DFT results

Al$_7$GaN$_8$ (Cm), $\mathrm{B_{i}}$ defect, ordered alloy / r2SCAN meta-GGA (remark: the spin is unsure; a lower state may be missing) / local moment on the B atom (charge 0, in its PAW sphere) 0.18 μB
model SiOCH: methylated a-SiO$_2$, 2.8 Si-CH$_3$ nm⁻², 1.4 OH nm⁻², tricarbonyl(1,3-cyclohexadiene)ruthenium adsorbed, 1.45 nm² slab cell, gas phase at 10 Pa / transition-state theory on HSE06-D3(BJ)//r²SCAN+rVV10 (remark: not checked against measurements; one patch of a glass that a learned potential made; the slab may have a lower form) / log10 of the equilibrium fractional coverage by the intact molecule, ignoring reactions (250 °C) -8.1
CH$_2$C(C)CHC* → CH$_2$CCHC* + C* on O-precovered Ru(0001) (9.8 O/nm²), 1.02 nm² surface supercell / r²SCAN+rVV10//rev-vdW-DF2 (remark: not checked against measurements; the layer rearranges into a higher form than its reference, and a lower one may exist) / reaction energy (each species adsorbed separately) 0.96 eV
Ga dangling bond (backed by three N) with added H near the interface of Al2O3 on Al0.25Ga0.75N(0001), 0.8 Å deep in Al$_{0.25}$Ga$_{0.75}$N, interface 1, Ga-face (0001) Al$_{0.25}$Ga$_{0.75}$N/Al$_2$O$_3$ / TASK (remark: one site in one model; a lower structure may be missing; the passivant doesn't stay bonded at the defect; the defect moves or rebonds away from this site; the same calculation in HSE06 missed its lab check) / transition level above valence band of Al0.25Ga0.75N (+2/0) 0.92 eV
m-ZrO$_2$($\bar{1}$11) hydroxylated with 4.5 bridging OH nm⁻², reaction MoOF4 → MoOF3* + F*, 1.33 nm² slab cell, gas phase at 10 Pa / transition-state theory on r²SCAN+rVV10 (remark: this method missed its lab check on sticking probabilities; includes a rearrangement of the surface; with estimated vibrations) / log10 of the prefactor of the reaction from the adsorbed state in s⁻¹ (250 °C) 12.9 / log10 of the rate constant of the reaction from the adsorbed state in s⁻¹ (250 °C) -0.7
stack of MoS2, WS2 and WS2 (bottom to top) in AbA BcB AbA stacking, anion positions in capital letters, lowest plane first, strained to remove the lattice mismatch / HSE06 on r²SCAN+rVV10 geometries (remark: not checked against measurements) / share of the conduction band minimum on layer 2 from the bottom 0.00 % / share of the conduction band minimum on layer 3 from the bottom 0.00 %
isolated Li⁰–Lu⁰ atom pair, lowest-lying electronic state obtained / scalar-relativistic r²SCAN / energy of the next electron configuration found above the lowest (0.125 Å apart) 0.19 eV / energy of the next electron configuration found above the lowest (0.15 Å apart) 0.08 eV / energy of the next electron configuration found above the lowest (0.2 Å apart) 0.69 eV / energy of the next electron configuration found above the lowest (0.25 Å apart) 0.96 eV / energy of the next electron configuration found above the lowest (0.3 Å apart) 0.62 eV / energy of the next electron configuration found above the lowest (0.35 Å apart) 0.19 eV
ZrO$_2$:Ba (Pca2₁, 3.12% cation-site substitution, 1.56% of O sites vacant for charge balance), (111) film, ε$_{xx}$ = ε$_{yy}$ = -1%, single SQS cell (Zr$_{31}$BaO$_{63}$), lowest unconstrained switching pathway found, 32 f.u. switched / DFT-LDA (remark: not checked against measurements) / switching barrier 34.8 meV per formula unit